First-principles data

## rhombohedral NaLuPoTe (space group R3m, rhombohedral), 1/1 SL
r2SCAN results
static k value: 14.6

## triclinic MgCdPbSiPAs3 (space group P1, triclinic)
TASK results
orientationally averaged effective hole mass (harmonic average): 0.209 m0

## monoclinic VMoWS4 (space group Cm, monoclinic)
r2SCAN results
remark: not the ground state
average volume per atom: 16.5 Å³ per atom

## rhombohedral Zr3Te2Se (space group R32, rhombohedral)
SevenNet-0 (machine-learned potential) results
enthalpy of formation: -0.93 eV atom⁻¹

## orthorhombic RbSc2F7 (space group Cmmm, orthorhombic)
r2SCAN+D3(BJ)-ATM results
remark: without LO-TO splitting
top zone-centre optical mode: 536 cm⁻¹

## tetragonal TiIrCu2 (space group P4/mmm, tetragonal)
SCAN results
average volume per atom: 12.9 Å³ per atom

## hexagonal Gd2O3
HISS results
remark: doubtful: the k-points may have missed a band edge, or a crossing of bands
calculated band gap E_g: 6.27 eV
measured: Gd2O3 (Ia-3): band gap = 5.6 eV

## monoclinic Lu4HfZrN6 (space group C2/m, monoclinic)
HSE06 results
calculated band gap E_g: 0.00 eV

## Cu2Ga3 (space group P-3m1)
HSE06 results
density of electronic states g(E) within roughly 0.2 eV on either side of the Fermi level: 0.335 states/eV per atom

## monoclinic Cu4Zr2Se5S (space group Cm, monoclinic)
SG4 results
enthalpy of formation: -0.76 eV atom⁻¹

## PtIn2 (space group Fm-3m), +2.4% biaxial strain in the (111) plane
LAK results
remark: doubtful
strain-induced change in total energy: 9.307 meV per atom

## hexagonal Sr2NiCuP2 (space group P-6m2, hexagonal)
r2SCAN results
remark: doubtful
c-axis resistivity due to electron-phonon scattering at 300 K: 2417 μΩ-cm

## tetragonal Mg2YAu2 (space group I4/mmm, tetragonal)
optB88-vdW results
density of electronic states g(E) within roughly 0.2 eV on either side of the Fermi level: 0.538 states/eV per atom

## monoclinic Hg3Zn3Se4Te2 (space group Cm, monoclinic)
PBEsol results
enthalpy of formation: -0.34 eV atom⁻¹

## Hg5SeTe4 (space group I-4)
PET-OMAD-S (machine-learned potential) results
remark: without LO-TO splitting
top zone-centre optical mode: 157 cm⁻¹

## orthorhombic HfO2 (space group Pca21, orthorhombic)
HSE06 results
calculated band gap E_g: 6.08 eV
measured: HfO2 (phase not stated): band gap = 6.0 eV (gate oxide)

## monoclinic PbSnTeSe (space group P21/m, monoclinic)
PET-OMAD-S (machine-learned potential) results
enthalpy of formation: -0.40 eV atom⁻¹

## orthorhombic ScBa2TaO6 (space group Amm2, orthorhombic)
PBEsol results
enthalpy of formation: -3.27 eV atom⁻¹

## cubic LiTaOsGe (space group F-43m, cubic)
r2SCAN results
enthalpy of formation: -0.42 eV atom⁻¹

## trigonal Mo4V2C3 (space group P31m, trigonal)
mBEEF results
density of electronic states g(E) within roughly 0.2 eV on either side of the Fermi level: 0.472 states/eV per atom

## monoclinic Ca2O2Cl3 (space group C2/m, monoclinic), -2% axial strain in the [100] direction
HSE06 results
lowest q = 0 optical phonon frequency ν_opt (minus sign if imaginary): 85.98 cm⁻¹

## YGaF6 (space group Fm-3m)
mBEEF results
average volume per atom: 16.8 Å³ per atom

## orthorhombic GeSi4C5 (space group Imm2, orthorhombic)
PBEsol results
average volume per atom: 10.6 Å³ per atom

## orthorhombic ZrTi2Nb6 (space group Fmmm, orthorhombic)
r2SCAN+D3(BJ)-ATM results
density of electronic states g(E) within roughly 0.4 eV on either side of the Fermi level: 1.455 states/eV per atom

## Ti3Nb3Ir2 (space group Pmm2)
r2SCAN results
lattice parameter a: 5.082 Å
b-axis lattice constant: 5.087 Å
lattice parameter c: 5.046 Å
crystallographic density D_x: 10.27 g cm⁻³
average nearest-neighbor distance ⟨d_NN⟩: 2.602 Å

## normal spinel MgAl2O4, +0.8% axial strain in the [110] direction
r2SCAN results
crystallographic density D_x: 3.572 g cm⁻³
average nearest-neighbor distance ⟨d_NN⟩: 1.917 Å
shortest Al–neighbor distance in the first coordination shell: 1.912 Å
maximum first-shell bond length around aluminum: 1.923 Å
mean transverse strain ε_trans: -0.212 %
measured: unstrained MgAl2O4 (Fd-3m): density = 3.58 g/cm³ (293 K)

## tetragonal CaMg2Ni2 (space group I4/mmm, tetragonal)
rMS-RPBEl results
density of electronic states g(E) within roughly 0.2 eV on either side of the Fermi level: 0.474 states/eV per atom

## rhombohedral Co2Ag3 (space group R-3m, rhombohedral)
r2SCAN results
density of electronic states g(E) within roughly 0.2 eV on either side of the Fermi level: 0.521 states/eV per atom
spin polarisation near the Fermi level: -51.52 %
maximum spin magnetic moment on a single atom: 2.053 μB

## Ti2AuNiAl2 (space group P-6m2)
HSE06 results
density of electronic states g(E) within roughly 0.2 eV on either side of the Fermi level: 0.659 states/eV per atom

## monoclinic Y2GeBrCl (space group C2/m, monoclinic)
r2SCAN+D3(BJ) results
avg. distance from Cl to its 3 NNs: 2.809 Å
avg. distance from Br to its 3 NNs: 2.954 Å

## tetragonal KRb3Pt2H4 (space group P-4m2, tetragonal)
r2SCAN+D3(BJ)-ATM results
average volume per atom: 25.3 Å³ per atom

## hexagonal CaNiCuSi (space group P-6m2, hexagonal)
PBEsol results
compression modulus: 81 GPa